Calculated properties

amorphous Si76Ti24 oxide by DFT (r2SCAN) (remark: a learned potential made the glass) -> static dielectric constant 5.20
Sn₀.₅Ga₀.₃₆Zn₀.₁₄O₁.₆₈ glass by DFT (r2SCAN) (remark: a learned potential made the glass) -> static dielectric constant 14.1
amorphous Al70Ba30 oxide by DFT (r2SCAN) (remark: a learned potential made the glass) -> static dielectric constant 10.5
BSiLaOxNy glass (B:Si:La = 54:38:8, O:N = 76:24) by DFT (r2SCAN) (remark: a learned potential made the glass) -> static dielectric constant 5.84
Ge₀.₁₁Si₀.₁₃Sb₀.₂₅Te₀.₅₁ glass by DFT (r2SCAN) (remark: a learned potential made the glass) -> static dielectric constant 28.8
LaHfOxNy glass (La:Hf = 60:40, O:N = 61:39) by DFT (r2SCAN) (remark: a learned potential made the glass) -> static dielectric constant 24.0
In₀.₅₇Zn₀.₃₈Si₀.₀₅O₁.₃₃₅ glass by DFT (r2SCAN) (remark: a learned potential made the glass) -> static dielectric constant 16.0
Ta₀.₅₆Zr₀.₄₄O₂.₂₈ glass by DFT (r2SCAN) (remark: a learned potential made the glass) -> static dielectric constant 21.6
Si₀.₁₂Se₀.₄₆S₀.₄₂ glass by DFT (r2SCAN) (remark: a learned potential made the glass) -> static dielectric constant 5.76
Hf₀.₉₂Zr₀.₀₈Ox glass by DFT (r2SCAN) (remark: a learned potential made the glass) -> static dielectric constant 20.9
Si₀.₇₄Y₀.₁₅Ge₀.₁₁O₁.₉₂₅ glass by DFT (r2SCAN) (remark: a learned potential made the glass) -> static dielectric constant 5.45
Hf₀.₅₉Sc₀.₁₇Zr₀.₁₅Si₀.₀₉O₁.₉₁₅ glass by DFT (r2SCAN) (remark: a learned potential made the glass) -> static dielectric constant 17.2
B₀.₄₄Si₀.₃₉P₀.₁₇O₁.₈₆₅ glass by DFT (r2SCAN) (remark: a learned potential made the glass) -> static dielectric constant 3.81
Al₀.₈₃Si₀.₁₇O₁.₅₈₅ glass by DFT (r2SCAN) (remark: a learned potential made the glass) -> static dielectric constant 7.88
Ge₀.₂₃As₀.₁₇Se₀.₆ glass by DFT (r2SCAN) (remark: a learned potential made the glass) -> static dielectric constant 9.11
SiSrOxNy glass (Si:Sr = 84:16, O:N = 27:73) by DFT (r2SCAN) (remark: a learned potential made the glass) -> static dielectric constant 8.77